{"compound": "gaseous InH3(OMe2)", "system": "name: (dimethyl ether)trihydridoindium", "method": "G0W0@ωB97X-D3(BJ)//ωB97X-D3(BJ)", "remark": "not checked against measurements", "electron binding energy of occupied level 8, numbered downward from the highest with degenerate levels taken together [eV]": 17.5, "electron binding energy of occupied level 9, numbered downward from the highest with degenerate levels taken together [eV]": 22.2, "electron binding energy of occupied level 10, numbered downward from the highest with degenerate levels taken together [eV]": 23.6, "electron binding energy of occupied level 11, numbered downward from the highest with degenerate levels taken together [eV]": 24.5, "electron binding energy of occupied level 12, numbered downward from the highest with degenerate levels taken together [eV]": 33.1}
{"compound": "interstitial Na near the interface of SiO2 on Si3N4", "system": "4.4 Å into the amorphous Si3N4 from interface 2, bonded to 4 N at charge +1, bonded to 4 N at charge -1", "method": "HSE06", "remark": "one site in one model; this method missed its lab check", "disproportionation energy U_eff for 2 D^q → D^(q+1) + D^(q−1), q = 0 [eV]": -1.24}